Crystal  Symmetry  Theory  Incompressibility [GPa]
Zn4FeHf5  P4/mmm, no. 123  DFT-PBEsol  133
Ni8Pt  I4/mmm, no. 139  PET-OMat-S (machine-learned potential)  206